Formula, Functional, Remark, Result
"isolated Pb atom on defective free-standing ML 1H-WS2 (one V_S, upper S sublayer)", RPBE on r²SCAN+rVV10 geometries, not checked against measurements; assumes that the spin changes freely, "Ea for penetration of the sheet from above, from the landing site 8.64 eV; crossing barrier from the lower face to the upper face, with the landed adatom as initial state 7.10 eV"
"single Al adatom on a defect-free, free-standing h-BN monolayer", RPBE on r²SCAN+rVV10 geometries, not checked against measurements, "permeation barrier across the sheet, referenced to the landing site 5.28 eV"
one O atom on free-standing monolayer 1H-MoS2 with O in place of one S of the upper face, HSE06-D3(BJ) on r²SCAN+rVV10 geometries, "r2SCAN+rVV10 missed the one such barrier measured; bonds of the sheet break open; the atom probably desorbs more easily than it passes; changing places with one of the sheet's atoms may be far easier; partly strain, at r2SCAN+rVV10's lattice constant", barrier to pass through the sheet from where it lands (from above) 3.95 eV; barrier to pass through the sheet from where it lands (from below) 3.99 eV
single K atom on free-standing monolayer 1H-WS2 with one S of the top layer substituted by O, r²SCAN+rVV10, not checked against measurements, "Ea for penetration of the sheet from above, from the landing site 11.08 eV; crossing barrier from the lower face to the upper face, with the landed adatom as initial state 10.62 eV"
one Pt atom on free-standing monolayer 1H-MoS2 with Re in place of one Mo, r²SCAN+rVV10, not checked against measurements; the top is a crossing of two electronic states, "permeation barrier across the sheet, referenced to the landing site 3.63 eV"
one Ga atom on free-standing monolayer 1H-WS2 with a vacancy of one W and three of its S neighbours (cut from the upper face), rev-vdW-DF2 on r²SCAN+rVV10 geometries, "not checked against measurements; a trap on the path costs more to leave; from below, a trap on the path costs more to leave; leaving the opening costs more", "Ea for penetration of the sheet from above, from the landing site 0.51 eV; crossing barrier from the lower face to the upper face, with the landed adatom as initial state 0.48 eV"
"isolated Pd atom on defective free-standing ML 1H-MoSe2 (one V_Se, upper Se sublayer)", RPBE on r²SCAN+rVV10 geometries, not checked against measurements, "Ea for penetration of the sheet from above, from the landing site 4.95 eV; crossing barrier from the lower face to the upper face, with the landed adatom as initial state 3.04 eV"
single Au atom on free-standing monolayer 1H-WS2 with one S of the top layer substituted by O, rev-vdW-DF2 on r²SCAN+rVV10 geometries, not checked against measurements; a trap on the path costs more to leave, "Ea for penetration of the sheet from above, from the landing site 6.64 eV; crossing barrier from the lower face to the upper face, with the landed adatom as initial state 6.89 eV"
"lone copper (Cu) atom on free-standing pristine monolayer 1H-MoS2, lattice stretched 6% in both in-plane directions", RPBE on r²SCAN+rVV10 geometries, not checked against measurements, "permeation barrier across the sheet, referenced to the landing site 2.38 eV"
Au adatom on free-standing 1H-MoS2 monolayer with a Mo monovacancy, HSE06+rVV10 on r²SCAN+rVV10 geometries, not checked against measurements; leaving the opening costs more, "permeation barrier across the sheet, referenced to the landing site 0.09 eV; activation energy for penetration of the sheet from its lowest-energy site 0.35 eV"
single Cu atom on unsupported pristine single-layer graphene at 6% equibiaxial tensile strain, RPBE on r²SCAN+rVV10 geometries, not checked against measurements, "permeation barrier across the sheet, referenced to the landing site 5.17 eV"
"one zinc atom on an unsupported, defect-free monolayer of 1T-PtSe2", HSE06+rVV10 on r²SCAN+rVV10 geometries, not checked against measurements; a trap on the path costs more to leave, "permeation barrier across the sheet, referenced to the landing site 1.62 eV"